compound  symmetry  system  method  remark  result
La2RhIn8  P4/mmm  sheared by +0.75% between the [001] and [110] axes  PET-OMat-S (machine-learned potential)  -  E_strain 0.142 meV per atom; shearing stress (τ) 0.238 GPa
Cs2RbAsF6  Fm-3m  (110) biaxial strain, ε = -2.4%  DFT (PBEsol)  -  E_strain 3.981 meV per atom; ⟨σ_∥⟩ (tension positive) -1.355 GPa
CaAgTeF  P4/nmm  [001] axis strained by +1%, remaining dimensions unchanged  DFT (r2SCAN)  -  E_strain 0.323 meV per atom; axial stress under uniaxial loading (tensile positive) 0.761 GPa
MoCrIr6  P4/mmm  -4.5% uniaxial strain along [100], other dimensions held  PET-OMat-S (machine-learned potential)  -  E_strain 63.21 meV per atom; axial stress under uniaxial loading (tensile positive) -34.12 GPa
MgZn2O3  P-3m1  +1.6% biaxial strain in the (0001) plane  WC  -  E_strain 4.796 meV per atom; ⟨σ_∥⟩ (tension positive) 5.299 GPa
Ni6Cu5Al  Immm  under uniaxial strain of -1% in the [010] direction  EAM (force field)  -  E_strain 0.343 meV per atom; axial stress under uniaxial loading (tensile positive) -0.951 GPa
Ta2WN3  P3  (0001) biaxial strain, ε = -4.5%  PET-OMAD-S (machine-learned potential)  -  E_strain 98.48 meV per atom; ⟨σ_∥⟩ (tension positive) -33.97 GPa
Hg3Be5S7Se  P3m1  (10-10) biaxial strain, ε = +2.4%  PET-MAD-S 1.6+D3(BJ) (machine-learned potential)  -  E_strain 9.914 meV per atom; ⟨σ_∥⟩ (tension positive) 3.557 GPa
orthorhombic tridymite (SiO2)  C2221  +1.8% shear strain between [001] and [100]  BKS (force field)  -  E_strain 0.418 meV per atom; shearing stress (τ) 0.500 GPa
Ba3Sc2HfO9  P-3m1  (0001) biaxial strain, ε = -0.5%  SevenNet-0 (machine-learned potential)  -  E_strain 0.474 meV per atom; ⟨σ_∥⟩ (tension positive) -1.018 GPa
MoAs2  C2/m  (001) biaxial strain, ε = +1.2%  PET-OMAD-S (machine-learned potential)  -  E_strain 3.524 meV per atom; ⟨σ_∥⟩ (tension positive) 2.803 GPa
GeSb2Te4  R3m  sheared by +0.75% between the [1-100] and [0001] axes  BEEF-vdW  -  E_strain 0.036 meV per atom; shearing stress (τ) 0.056 GPa
Pt3AuPd2Cu6  I4mm  +3% (100) biaxial strain, out-of-plane dimension fixed  DFT (r2SCAN)  -  E_strain 27.26 meV per atom; ⟨σ_∥⟩ (tension positive) 10.09 GPa
rock-salt KBr  Fm-3m  +3% uniaxial strain along [111], other dimensions held  PET-MAD-S 1.6+D3(BJ) (machine-learned potential)  -  E_strain 2.324 meV per atom; axial stress under uniaxial loading (tensile positive) 0.693 GPa
PtAgF6  R-3  +3% uniaxial strain along [1-100], other dimensions held  PET-MAD-S 1.6 (machine-learned potential)  -  E_strain 1.514 meV per atom; axial stress under uniaxial loading (tensile positive) 1.047 GPa
L12 NbRu3  -  under uniaxial strain of -2.4% in the [110] direction  DFT (r2SCAN)  doubtful  E_strain 9.449 meV per atom
Ti2Fe2Rh2GaAl  P-4m2  sheared by +2.25% between the [100] and [001] axes  BEEF-vdW  -  E_strain 2.318 meV per atom; shearing stress (τ) 2.503 GPa
Ag2In2GaSn3  C222  (100) biaxial strain, ε = -1%  DFT (PBEsol)  doubtful: the k-mesh, or the interpolation on it, may be too coarse  E_strain 0.639 meV per atom; ⟨σ_∥⟩ (tension positive) -0.426 GPa
ordered Cd0.25Hg0.75S  R3m  under uniaxial strain of +0.8% in the [1-100] direction  PET-OMAD-S+D3(BJ) (machine-learned potential)  -  E_strain 0.211 meV per atom; axial stress under uniaxial loading (tensile positive) 0.330 GPa
Nb2CSe2  R-3m  -2% biaxial strain in the (0001) plane  rev-vdW-DF2  -  E_strain 12.70 meV per atom; ⟨σ_∥⟩ (tension positive) -5.928 GPa
Ag2HgGeSOTe2  P1  -0.5% biaxial strain in the (001) plane  DFT (r2SCAN)  doubtful: it relaxed to a cell whose proportions differ from the given one's by over 8%  E_strain 0.180 meV per atom; ⟨σ_∥⟩ (tension positive) -0.184 GPa
ordered Al0.625Ga0.375N  C222  [100] axis strained by +1.5%, remaining dimensions unchanged  DFT (PBEsol)  -  E_strain 3.208 meV per atom; axial stress under uniaxial loading (tensile positive) 7.968 GPa
SrMn2N3  Cmcm  -0.75% biaxial strain in the (010) plane  MACE-MPA-0 (machine-learned potential)  -  E_strain 0.600 meV per atom; ⟨σ_∥⟩ (tension positive) -0.942 GPa
SrMg3PbN4  Cm  +3% uniaxial strain along [001]  DFT (PBEsol)  -  E_strain 3.033 meV per atom; axial stress under uniaxial loading (tensile positive) 2.365 GPa